Computed values

CaAu2In (P63/mmc), (10-10) surface, 8.1 Å film by r²SCAN -> work function 3.72 eV
Sc$_5$Pt$_4$Ga (110) (P4/mmm), 7.0 Å slab by GGA-PBEsol (remark: doubtful) -> density of states within about 0.2 eV of the Fermi level 0.637 states/eV per atom
FeB$_2$, (10-10) film, thickness ≈ 10 Å, Ru substituted for the outermost Fe by WC -> work function 4.69 eV
Ag11AuAlSn3 (P4/mmm) by DFT-LDA (remark: doubtful) -> density of states within about 0.4 eV of the Fermi level 0.285 states/eV per atom
K3NaOBr2 (I4mm) by rSCAN -> electron effective mass 0.41 m_e
PtBr$_2$I$_2$ (C2/m), S substituting for Br (S$_{Br}$), 1 in every 10 substituted by r²SCAN+D3(BJ) -> lattice constant a 8.286 Å, lattice constant b 9.088 Å, lattice constant c 3.962 Å, mean distance from the doped site to its nearest neighbour 2.305 Å, change in volume per atom -0.764 %
Ga$_2$Te$_3$Se$_2$ (C2/m) by PET-OMAD-S+D3(BJ) (machine-learned potential) (remark: doubtful: the cell and its end members may not have kept one structure) -> energy of mixing from Ga2Se5 and Ga2Te5 in the C2/m structure -0.941 meV/atom
Ag$_2$CdZn$_3$Ga$_2$S$_8$ (P1), Cl substituting for S (Cl$_{S}$) (site 2 of 8), 1 in every 16 substituted by HSE -> substitution energy 1.33 eV
Nb$_2$Se (P4/nmm), sheet, 1 monolayer by rev-vdW-DF2 -> formation energy -0.48 eV/atom
IrCo10Ni3 (P3m1), Mn substituting for Ni (site 2 of 3), 16.7% Mn by GGA-PBEsol -> lattice constant a 2.505 Å, lattice constant c 27.80 Å, mean distance from the doped site to its 12 nearest neighbours 2.476 Å, change in volume per atom -0.185 %
TaSnSe4 (C2/m), sheet, 3 layers by HSE06+D3(BJ) -> theoretical band gap 0.00 eV
BaMgO$_2$ (010) (Pnma), 5.2 Å slab by GGA-PBEsol -> theoretical smallest direct gap 1.981 eV
TiTa (100) (Cmmm), 9.3 Å slab by EAM (force field) -> surface energy 1.65 J/m2
Fe$_2$TlS$_2$ (I4/mmm) by PBEsol+DMFT -> largest lasting moment of a d shell in the paramagnet 0.193 μB, largest instantaneous moment of a d shell 1.813 μB
delafossite CuGaO$_2$ (R$\bar{3}$m), vanadium substituting for Ga, dopant: V, 25% by LDA+U -> net spin moment of the cell 2 μB, largest spin moment on one atom 1.833 μB
Ta$_2$TiO$_6$ (P4$_2$/mnm) by GGA-PBEsol -> density of states within about 0.4 eV of the Fermi level 0.526 states/eV per atom, spin polarisation near the Fermi level 10.48 %, largest spin moment on one atom 0.316 μB
ordered AlP$_{0.25}$As$_{0.75}$ (P3m1) by r²SCAN -> formation energy -0.65 eV/atom
ZrMo$_2$O$_8$ (P$\bar{3}$m1), Cu substituting for Mo (Cu$_{Mo}$), dopant: Cu, 25% by PBEsol+SOC (remark: doubtful: the moment doesn't fit the electron count, so bands are partly filled on this k-mesh) -> net spin moment of the cell 3.22 μB, largest spin moment on one atom 0.824 μB, largest orbital moment on one atom, in size 0.063 μB
Sr$_2$TaO$_4$ (100) (I4/mmm), 6.0 Å slab by r²SCAN+D3(BJ)-ATM -> density of states within about 0.2 eV of the Fermi level 0.362 states/eV per atom
WMo$_2$VS$_8$ (P3m1), neutral missing S atom (Va$_{S}$) (site 6 of 8), supercell size: 36 atoms by PBEsol+DMFT -> largest lasting moment of a d shell in the paramagnet 0.528 μB, largest instantaneous moment of a d shell 1.827 μB
Cd3S2Te (P63mc) by DFT-LDA (remark: doubtful: it includes the strain energy of another functional's geometry) -> formation energy -0.51 eV/atom
Ag$_5$Al$_3$, (100) film, ~9 Å thick ({103} of the parent tetragonal lattice), outermost Ag replaced by Pd by GGA-PBEsol -> work function 4.60 eV
Ag$_2$GeSbS$_4$ (Pmn2$_1$), Se substituting for S (Se$_{S}$) (site 2 of 3), 1 in every 16 substituted by r²SCAN -> lattice constant a 9.779 Å, lattice constant b 6.226 Å, lattice constant c 6.032 Å, mean distance from the doped site to its 4 nearest neighbours 2.669 Å, change in volume per atom 1.714 %
Li$_2$PdBr$_6$ (P$\bar{3}$1m), neutral missing Br atom (v$_{Br}$), supercell size: 27 atoms by r²SCAN+D3(BJ) -> net spin moment of the cell 1 μB, largest spin moment on one atom 0.446 μB